Calculated properties

Crystal, Case, Functional, Remark, "Log10 of the rate constant in cm³ molecule⁻¹ s⁻¹ (100 °C, high-pressure limit)", "Log10 of the rate constant in cm³ molecule⁻¹ s⁻¹ (200 °C, high-pressure limit)", "Log10 of the rate constant in cm³ molecule⁻¹ s⁻¹ (300 °C, high-pressure limit)", "Log10 of the rate constant in cm³ molecule⁻¹ s⁻¹ (400 °C, high-pressure limit)"
gas-phase ligand exchange Co(acac)2 + SiH(CH3)3 → CoH(acac) + Si(CH3)3(OC(CH3)(CHC(CH3)(O))), acac: acetylacetonate, transition-state theory with Eckart tunneling on ωB97M-V//ωB97X-D3(BJ), not checked against measurements, -27.7, -25.1, -23.3, -22.1
gas-phase reaction Al(CH3)F2 + HF → AlF3 + CH4, -, transition-state theory with Eckart tunneling on ωB97M-V//ωB97X-D3(BJ), "this method missed its lab check on rates; overstated, as the saddle lies below the reactants", -10.7, -11.2, -11.5, -11.6